tetragonal CoPt8 in I4/mmm | GAM | net magnetic moment μ: 0.60 μB/atom
monoclinic Ca3Zn2Si4(010) slab in C2/m, film thickness 4.1 Å | GGA-PBEsol | surface energy: 1.05 J/m^2
tetragonal ScTiNi2 in P4/mmm | r²SCAN | DOS within ~0.4 eV of EF: 0.858 states/eV per atom
monoclinic In2HfSiO7 in Cm | rSCAN | electron effective mass m*: 0.42 m₀
orthorhombic SrScCuTe3 in Cmcm | HSE | calculated minimum direct energy gap: 1.243 eV
trigonal Mg3Y3PdCuAl in P3 | HSE12 | DOS within ~0.4 eV of EF: 0.557 states/eV per atom
tetragonal Y3Zn2Ga in P4/mmm, neutral yttrium on the zinc site (YZn), relative to the pure elements, supercell of 24 atoms | SevenNet-0 (machine-learned potential) | energy of formation: 1.46 eV
orthorhombic Rh6Zn5B(001) slab in Immm, film thickness 12.2 Å | HISS | calculated bandgap energy: 0.00 eV
IrTe5 in C2/m, (010) surface, 4.1 Å film | GGA-PBEsol | E_vac − EF: 4.29 eV
DyAl3, (111)-cut slab, thickness ≈ 7 Å, Sc substituted for the outermost Dy | GGA-PBEsol | DOS within ~0.2 eV of EF: 1.171 states/eV per atom | maximum local spin moment: 4.732 Bohr magnetons
Ir2BiO6 in P-31m | HSE (remark: not the ground state) | calculated bandgap energy: 0.00 eV
orthorhombic Ag3PTe4 in Pmn21 | r²SCAN | crystallographic density Dx: 5.915 g/cm3 | mean NN distance: 2.594 Å | unit cell dimension a: 8.747 Å | unit cell dimension b: 7.616 Å | lattice constant c: 7.290 Å | ⟨dNN⟩ for Te: 2.500 Å